Within PBE0-D3(BJ) on r2SCAN+rVV10 geometries, the reaction Si-CH3 + HF → Si-F + CH4 of one molecule with one Si-CH3 bond in hydrogenated amorphous silicon carbonitride (SiCN:H) with 39% H (modelled as Si36N22C28H54) (at one 1.87 Å bond picked as typical, with the attacked Si bonded to 1 H and 3 C, and the leaving C to 3 H and 1 Si at angles of 105°, 113° and 114° to the bond) (remark: not checked against measurements; the glass is a bond-switching model) is found to have an encounter complex energy relative to the infinitely separated molecule and glass of -0.51 eV.